Simulation summary

crystal, space group, functional, shortest distance between two atoms [Å]
NbCrTe5, P21/m, DFT (PBEsol), 2.670
Rb2H2Te, C2/c, HSE06 hybrid DFT, 0.750
LiSbS, P21/m, r2SCAN meta-GGA, 2.436
Fe2Ni5, C2/c, r2SCAN meta-GGA, 2.441